DFT results

compound	symmetry	case	experiment	functional	remark	result
Si$_{3}$GeN$_{4}$O$_{2}$	#1	-	-	PBE	-	energy of formation -1.3 eV per atom
rutile VO$_{2}$	-	W-for-vanadium substitution, 1-in-8 doping, with +1.6% equibiaxial strain parallel to (001)	-	PBEsol	-	lattice constant a 4.612 Å; lattice constant c 2.830 Å; mean distance from the doped site to its 6 nearest neighbours 1.934 Å; change in volume per atom 1.936 %
Bi$_{2}$Te$_{3}$	#166	atomically thin sheet, 2-layer-thick film	Bi2Te3 (R-3m): ionisation energy = 5.3 eV (photoemission threshold)	AM05	-	ionization potential 4.9 eV
CdZn5O6	P3m1	P substituting for O (site 4 of 6), 16.7% P	-	PBEsol	doubtful	net spin moment of the cell 0.124 μB; largest spin moment on one atom 0.042 μB
(010) ZrHfCo$_{4}$Si$_{4}$ surface	#12	t$_{film}$ = 7.4 Å	-	r2SCAN+rVV10	-	density of states within about 0.2 eV of the Fermi level 0.908 states/eV per atom
(110) chalcopyrite GaAgS$_{2}$ surface	-	t$_{film}$ = 4.0 Å	-	LDA	-	electron affinity 4.0 eV
Ga4Te2SeS	P3m1	Si substituting for Ga (site 3 of 8), 12.5% Si	-	PBE+D3(BJ)	doubtful	net spin moment of the cell 0.157 μB; largest spin moment on one atom 0.017 μB
Fe4Co3Pd	Im-3m	neutral Co vacancy, 32-atom cell, from the pure elements	-	PBEsol	-	defect formation energy 1.7 eV
alpha-GaGeTe	-	atomically thin sheet, 1L	-	r2SCAN+D3(BJ)	-	electron affinity 4.0 eV
Ge4P2BrCl	-	Te substituting for Cl in a sheet, 1 in 4	-	PBEsol	doubtful	work function 5.3 eV
alpha-Si$_{3}$N$_{4}$	-	neutral N vacancy (site 4 of 4), supercell of 28 atoms	-	PBEsol	-	mean outward shift of the defect site's first shell of neighbours -0.090 Å; largest shift of a host atom 0.091 Å
ZnGaInO$_{4}$	#160	Bi-for-Zn substitution, 1/4 substitution	-	PBEsol	-	lattice constant a 3.355 Å; lattice constant c 26.61 Å; mean distance from the doped site to its 4 nearest neighbours 2.243 Å; change in volume per atom 5.489 %
Si	#164	neutral vacancy, supercell of 36 atoms	-	PBE	-	calculated gap between filled and empty levels 0.000 eV
HfTiN2	P-3m1	(10-10) surface, 7.9 Å film	-	r2SCAN	-	density of states within about 0.2 eV of the Fermi level 0.370 states/eV per atom
TiTa3NbC5	Imm2	(010) surface, 6.7 Å film	-	LDA	doubtful	density of states within about 0.2 eV of the Fermi level 0.343 states/eV per atom
β-Ge$_{3}$N$_{4}$	#176	neutral Ge vacancy, supercell size: 28 atoms, chemical potential limit: Ge-rich	-	rSCAN	doubtful: it includes the strain energy of another functional's geometry	defect formation energy 9.4 eV
AlB$_{3}$P$_{2}$As$_{2}$	#160	-	-	LDA	-	elastic Debye temperature 669.8 K
InTe	R3m	sheet, 3 layers	-	PBEsol+D3(BJ)	doubtful	mean electron mass 0.11 electron masses
BiSbSTe$_{2}$	#160	atomically thin sheet, 2-layer-thick film	-	HSE06	doubtful	electron affinity 4.0 eV
ordered CdSe$_{0.5}$Te$_{0.5}$	#160	-	-	PBE	-	volume 33 Å³ per atom
NaAgO	I4/mmm	(110) surface, 6.6 Å film	-	PBEsol	-	ionization potential 4.0 eV
(11-20) Ge$_{2}$Si surface	#156	7.9 Å slab, dangling bonds saturated with H	-	LDA	doubtful: it includes the strain energy of another functional's geometry	surface energy relative to the bulk and H2 molecules 0.185 J/m²
TaHfC$_{2}$	#123	-	-	PET-OMAD-S (machine-learned potential)	-	bulk modulus 268 GPa
CdI2-type MgBr$_{2}$	-	atomically thin sheet, 3-layer-thick film	-	PBE+D3(BJ)	-	ionization potential 7.3 eV